First-principles data

Formula  System  Functional  Remark  Result
a shorted capacitor of polar (Pca21) HfO2 (001) between Ti-ended TiN(111) electrodes  8 cation planes thick, rock-salt TiN strained to fit the film, abrupt single-domain model, polarization counted from cubic fluorite, with 1/2 O removed and 1/2 N added for each outermost cation at its top interface, at the top electrode  spin-polarized r²SCAN+rVV10 on geometries relaxed without spin  the same calculation in r2SCAN+rVV10 missed its lab check; a band edge is near the Fermi level in r2SCAN+rVV10, so carriers may spill into the film; electrons in the film probably pin an interface's barrier; includes any change in the interface's bonding  change in the interfacial barrier EC − EF on ferroelectric switching (P away from minus toward the electrode) 1.29 eV
short-circuited Mo(110)/Pca2_1-Hf₀.₅Zr₀.₅O₂(001)/Mo(110) heterostructure  8 cation planes thick, ordered alloy, bcc Mo strained to fit the film, abrupt single-domain model, polarization counted from cubic fluorite, with Sr in place of all the outermost cations and 1 O removed for each outermost cation at its top interface, at the top electrode  LDA on r²SCAN+rVV10 geometries  the same calculation in r2SCAN+rVV10 missed its lab check; includes any change in the interface's bonding  change in the interfacial barrier EC − EF on ferroelectric switching (P away from minus toward the electrode) -0.33 eV
wurtzite Al₀.₆₇Sc₀.₃₃N(0001) capacitor with short-circuited Nb(111) electrodes  t = 8 cation layers, ordered zigzag chains of minority cations, bcc Nb strained to film, monodomain, abrupt interfaces  TASK on r²SCAN+rVV10 geometries  the same calculation in r2SCAN+rVV10 missed its lab check; the electrode is strained by up to 5.3%; includes any change in the interface's bonding  change in the interfacial barrier EC − EF on ferroelectric switching (P away from minus toward the electrode) 0.22 eV
wurtzite Ga₀.₆₇Sc₀.₃₃N(0001) capacitor with short-circuited W(110) electrodes  8 cation layers, ordered zigzag-chain alloy, bcc W electrodes lattice-matched to the film, monodomain  LDA on r²SCAN+rVV10 geometries  the same calculation in r2SCAN+rVV10 missed its lab check; an interface reacted; includes any change in the interface's bonding  change in the interfacial barrier EC − EF on ferroelectric switching (P away from minus toward the electrode) -0.61 eV
a shorted capacitor of polar (Pca21) ZrO2 (001) between Ta-ended TaC(111) electrodes  8 cation planes thick, rock-salt TaC strained to fit the film, abrupt single-domain model, polarization counted from cubic fluorite  LDA on r²SCAN+rVV10 geometries  the same calculation in r2SCAN+rVV10 missed its lab check; includes any change in the interface's bonding  change in the interfacial barrier EC − EF on ferroelectric switching (P away from minus toward the electrode) -0.72 eV
a shorted capacitor of tetragonal (P4mm) PbTiO3 (001) between Ru-ended RuAl(001) electrodes  16 cation planes thick, ending in TiO2 below and PbO above, CsCl-type RuAl strained to fit the film, abrupt single-domain model, at the bottom electrode  PBEsol on r²SCAN+rVV10 geometries  the same calculation in r2SCAN+rVV10 missed its lab check; the electrode is strained by up to 8.0%; carriers spilled into the film in r2SCAN+rVV10, so barriers and fields reflect a pinned band edge, not the interface; includes any change in the interface's bonding  change in the interfacial barrier EC − EF on ferroelectric switching (P away from minus toward the electrode) 0.83 eV
TiN/o-Hf₀.₅Zr₀.₅O₂/TiN stack in short circuit ((001)-oriented Pca2_1 film, Ti-terminated (111) electrodes)  8 cation planes thick, ordered alloy, rock-salt TiN strained to fit the film, abrupt single-domain model, polarization counted from cubic fluorite, with Nb in place of all the outermost cations and 1/2 O added for each outermost cation at its top interface, at the bottom electrode  RPBE on r²SCAN+rVV10 geometries  the same calculation in r2SCAN+rVV10 missed its lab check; includes any change in the interface's bonding  change in the interfacial barrier EC − EF on ferroelectric switching (P away from minus toward the electrode) 0.58 eV
FE Hf₀.₅Zr₀.₅O₂(001) (Pca2_1) between Si-terminated CoSi₂(001) plates with no voltage across them  8 cation planes thick, ordered alloy, fluorite-type CoSi2 strained to fit the film, abrupt single-domain model, polarization counted from cubic fluorite, with 1/2 F added for each outermost cation at its top interface, at the top electrode  LDA on r²SCAN+rVV10 geometries  the same calculation in r2SCAN+rVV10 missed its lab check; the electrode is strained by up to 5.1%; an electrode reconstructed; includes any change in the interface's bonding  change in the interfacial barrier EC − EF on ferroelectric switching (P away from minus toward the electrode) -0.03 eV
metal-ferroelectric-metal stack of (001)-oriented P4mm PbZr₀.₅Ti₀.₅O₃ and Cu(001) electrodes at zero bias  16 cation planes thick, ending in (Zr,Ti)O2 below and PbO above, ordered alloy, fcc Cu strained to fit the film, single domain, at the bottom electrode  PBEsol on r²SCAN+rVV10 geometries  the same calculation in r2SCAN+rVV10 missed its lab check; an interface reacted; a band edge may be pinned at the Fermi level; includes any change in the interface's bonding  change in the interfacial barrier EC − EF on ferroelectric switching (P away from minus toward the electrode) 1.02 eV
short-circuited Ta(110)/Pca2_1-ZrO₂(001)/Ta(110) heterostructure  ferroelectric thickness 8 cation layers, mismatch strain applied to the bcc Ta metal, abrupt junctions, one domain, P referred to centrosymmetric cubic fluorite  r²SCAN+rVV10  this method missed its lab check; includes any change in the interface's bonding  change in the interfacial barrier EC − EF on ferroelectric switching (P away from minus toward the electrode) -0.47 eV; effective charge-screening length l_eff -0.035 Å
short-circuited W(110)/Pca2_1-Hf₀.₅Zr₀.₅O₂(001)/W(110) heterostructure  8 cation planes thick, ordered alloy, bcc W strained to fit the film, abrupt single-domain model, polarization counted from cubic fluorite, with Ti in place of the metal of the electrode's first plane at its top interface, at the top electrode  PBEsol with a finer k-mesh on r²SCAN+rVV10 geometries  the same calculation in r2SCAN+rVV10 missed its lab check; a band edge is near the Fermi level in r2SCAN+rVV10, so carriers may spill into the film; electrons in the film probably pin an interface's barrier; includes any change in the interface's bonding  change in the interfacial barrier EC − EF on ferroelectric switching (P away from minus toward the electrode) 0.70 eV
short-circuited TaC(111)/Zn₀.₆₇Mg₀.₃₃O(0001)/TaC(111) capacitor with a wurtzite film and Ta-terminated electrodes  single-domain film 8 cation planes thick, less abundant cation ordered in zigzag chains, TaC in the rock-salt structure strained to match the film  LDA on r²SCAN+rVV10 geometries  the same calculation in r2SCAN+rVV10 missed its lab check; an interface reacted; a band edge is near the Fermi level in r2SCAN+rVV10, so carriers may spill into the film; includes any change in the interface's bonding  change in the interfacial barrier EC − EF on ferroelectric switching (P away from minus toward the electrode) 0.22 eV
a shorted capacitor of polar (Pca21) Hf0.5Zr0.5O2 (001) on Ti-ended TiN(111) and under Al(111)  8 cation planes thick, ordered alloy, rock-salt TiN and fcc Al strained to fit the film, abrupt single-domain model, polarization counted from cubic fluorite, at the top electrode  r²SCAN+rVV10  this method missed its lab check; the top electrode is strained by up to 6.9%; an electrode reconstructed; includes any change in the interface's bonding  change in the interfacial barrier EC − EF on ferroelectric switching (P away from minus toward the electrode) -0.45 eV; effective charge-screening length l_eff -0.037 Å
a shorted capacitor of polar (Pca21) ZrO2 (001) between Mo(110) electrodes  8 cation planes thick, bcc Mo strained to fit the film, abrupt single-domain model, polarization counted from cubic fluorite, with 1/2 N added for each outermost cation at its top interface, at the top electrode  TASK on r²SCAN+rVV10 geometries  the same calculation in r2SCAN+rVV10 missed its lab check; includes any change in the interface's bonding  change in the interfacial barrier EC − EF on ferroelectric switching (P away from minus toward the electrode) 0.78 eV
polar o-phase (Pca21) ZrO₂ (111) layer between two grounded Pd (111) contacts  film: 6 cation layers, single domain, electrodes: FCC Pd strained to film, interfaces: abrupt, polarization reference: cubic fluorite  r²SCAN+rVV10  this method missed its lab check; includes any change in the interface's bonding  change in the interfacial barrier EC − EF on ferroelectric switching (P away from minus toward the electrode) 0.15 eV; effective charge-screening length l_eff 0.023 Å
TiB₂/o-ZrO₂/TiB₂ stack in short circuit ((001)-oriented Pca2_1 film, B-terminated (0001) electrodes)  thickness 8 cation planes, AlB₂-structured TiB₂ strained in plane to the ferroelectric, atomically sharp interfaces, monodomain, polarization with respect to the cubic fluorite phase  r²SCAN+rVV10  this method missed its lab check; includes any change in the interface's bonding  change in the interfacial barrier EC − EF on ferroelectric switching (P away from minus toward the electrode) -0.67 eV; effective charge-screening length l_eff -0.046 Å
short-circuited NbN(111)/Al₀.₈₆Sc₀.₁₄N(0001)/NbN(111) capacitor with a wurtzite film and Nb-terminated electrodes  ferroelectric: 8 cation layers, single domain, ordering: zigzag minority-cation chains, electrodes: rock-salt NbN strained to the ferroelectric, interfaces: abrupt  LDA on r²SCAN+rVV10 geometries  the same calculation in r2SCAN+rVV10 missed its lab check; includes any change in the interface's bonding  change in the interfacial barrier EC − EF on ferroelectric switching (P away from minus toward the electrode) -0.89 eV
wurtzite Al₀.₆₇Sc₀.₃₃N(0001) capacitor with short-circuited Pt(111) electrodes  8 cation planes thick, ordered alloy with zigzag chains of the rarer cation, fcc Pt strained to fit the film, abrupt single-domain model, with Ru in place of the metal of the electrode's first plane at its top interface, at the top electrode  spin-polarized r²SCAN+rVV10 on geometries relaxed without spin  the same calculation in r2SCAN+rVV10 missed its lab check; an electrode reconstructed; includes any change in the interface's bonding  change in the interfacial barrier EC − EF on ferroelectric switching (P away from minus toward the electrode) -0.25 eV
a shorted capacitor of polar (Pca21) Hf0.5Zr0.5O2 (111) between Ru(0001) electrodes  6 cation planes thick, ordered alloy, hcp Ru strained to fit the film, abrupt single-domain model, polarization counted from cubic fluorite, with Hf in place of all the outermost cations at its top interface, at the bottom electrode  PBEsol with a finer k-mesh on r²SCAN+rVV10 geometries  the same calculation in r2SCAN+rVV10 missed its lab check; includes any change in the interface's bonding  change in the interfacial barrier EC − EF on ferroelectric switching (P away from minus toward the electrode) -0.19 eV
short-circuited TiC(111)/Ga₀.₆₇Sc₀.₃₃N(0001)/TiC(111) capacitor with a wurtzite film and Ti-terminated electrodes  single-domain film 8 cation planes thick, less abundant cation ordered in zigzag chains, TiC in the rock-salt structure strained to match the film  PBEsol with a finer k-mesh on r²SCAN+rVV10 geometries  the same calculation in r2SCAN+rVV10 missed its lab check; the electrode is strained by up to 6.3%; an interface reacted; rough, as the potential in the film isn't linear; includes any change in the interface's bonding  change in the interfacial barrier EC − EF on ferroelectric switching (P away from minus toward the electrode) 0.41 eV
polar o-phase (Pca21) HfO₂ (111) layer between two grounded Pd (111) contacts  film: 6 cation layers, single domain, electrodes: FCC Pd strained to film, interfaces: abrupt, polarization reference: cubic fluorite  r²SCAN+rVV10  this method missed its lab check; includes any change in the interface's bonding  change in the interfacial barrier EC − EF on ferroelectric switching (P away from minus toward the electrode) 0.17 eV; effective charge-screening length l_eff 0.025 Å
short-circuited Ag(111)/Pca2_1-HfO₂(001)/Ag(111) heterostructure  film: 8 cation layers, single domain, electrodes: FCC Ag strained to film, interfaces: abrupt, polarization reference: cubic fluorite  PBEsol with a finer k-mesh on r²SCAN+rVV10 geometries  the same calculation in r2SCAN+rVV10 missed its lab check; includes any change in the interface's bonding  change in the interfacial barrier EC − EF on ferroelectric switching (P away from minus toward the electrode) 0.06 eV
IrO₂/o-Hf₀.₅Zr₀.₅O₂/IrO₂ stack in short circuit ((001)-oriented Pca2_1 film, O-terminated (100) electrodes)  8 cation planes thick, ordered alloy, rutile IrO2 strained to fit the film, abrupt single-domain model, polarization counted from cubic fluorite, with 1 O added for each outermost cation at its top interface, at the bottom electrode  RPBE on r²SCAN+rVV10 geometries  the same calculation in r2SCAN+rVV10 missed its lab check; carriers spilled into the film in r2SCAN+rVV10, so barriers and fields reflect a pinned band edge, not the interface; includes any change in the interface's bonding  change in the interfacial barrier EC − EF on ferroelectric switching (P away from minus toward the electrode) 1.77 eV
a shorted capacitor of wurtzite Al0.67Sc0.33N (0001) between Mo(110) electrodes  8 cation planes thick, ordered alloy with zigzag chains of the rarer cation, at +1% biaxial strain, bcc Mo strained to fit the film, abrupt single-domain model  PBEsol with a finer k-mesh on r²SCAN+rVV10 geometries  the same calculation in r2SCAN+rVV10 missed its lab check; includes any change in the interface's bonding  change in the interfacial barrier EC − EF on ferroelectric switching (P away from minus toward the electrode) -0.28 eV